DFT results

Q: What does PBEsol+DMFT give for Nb2GaP (space group R-3m) (on the lattice of Zr2GaP)?
A: The maximum long-time d-shell magnetic moment in the paramagnetic phase is 0.118 μ_B, the largest instantaneous d-electron local moment is 1.749 μ_B and the ratio of the quasiparticle effective mass to the band mass is 1.105.

Q: What does DFT (LDA) give for Sn3SeS5 (space group R3) (-2.25% uniaxial strain along [11-20])?
A: The energy difference ΔE with respect to the unstrained lattice is 4.299 meV atom⁻¹ and the tension-positive uniaxial stress is -2.794 GPa.

Task: estimate the hybrid DFT (HSE06) result for Sc4P3Se (space group Pm-3m).
Answer: formation enthalpy -1.8 eV atom⁻¹

Q: What does hybrid DFT (HSE06) give for Ba2VO4 (space group I4/mmm) (+3% biaxial strain in the (100) plane)?
A: The largest atomic spin magnetic moment is 0.848 μ_B, the energy difference ΔE with respect to the unstrained lattice is 14.29 meV atom⁻¹ and the mean in-plane normal stress in the tension-positive convention is 4.676 GPa.

Task: estimate the mTASK result for Ge2Sn3 (space group Imma).
Answer: density of states within about 0.2 eV of the Fermi energy 0.033 states/eV per atom

Q: What does SCAN give for Pd2CuAs (space group Fm-3m)?
A: The volume per atom is 14 Å³ per atom.

Task: estimate the HSEsol result for MgCdSTe (space group P3m1) (-0.5% uniaxial strain along [0001]).
Answer: lowest optical phonon frequency at Γ (imaginary shown as negative) 39.80 cm⁻¹

Q: What does DFT (PBEsol) give for ZnGa2SiAs4 (space group I-42m) (-2% biaxial strain in the (100) plane)?
A: The volume per atom is 21 Å³ per atom.

Task: estimate the hybrid DFT (HSE06) result for GeSbTe3 (space group R3m) (-2.4% uniaxial strain along [1-100]).
Answer: density of states within about 0.2 eV of the Fermi energy 0.464 states/eV per atom

Task: estimate the SCAN+rVV10 result for Pb4SSe2Te (space group P2/m) (remark: doubtful: it includes the strain energy of another functional's geometry).
Answer: formation enthalpy -0.5 eV atom⁻¹

Q: What does DFT (r2SCAN) give for MgLaScZrO (space group Pmmm)?
A: The volume per atom is 21 Å³ per atom.

Task: estimate the DFT (r2SCAN) result for Nb3Se2Te4 (space group P3m1).
Answer: density of states within about 0.2 eV of the Fermi energy 0.998 states/eV per atom